Computed values

Crystal, Space group, Case, Method, Computed band gap [eV]
CdMg₃O₄ (010) surface, Cm, 5.1 Å film, PBE, 1.91